r²SCAN+rVV10 run on C₁₄H₃₄B₁₈CoOS₄ (space group #1) finished: ΔHf = -0.11 eV/atom
r2SCAN run on SrDyIO6 (space group P-31c) finished: ΔHf = -2.09 eV/atom